Computed values

## ordered CdSe0.75S0.25 (space group Cm, no. 8)
Stillinger-Weber (force field) results
mixing energy relative to CdSe and CdS in the P63mc structure: 4.341 meV atom⁻¹

## ordered CdSe0.5S0.5 (space group Cm, no. 8)
DFT (PBE) results
mixing energy relative to CdSe and CdS in the P63mc structure: 6.458 meV atom⁻¹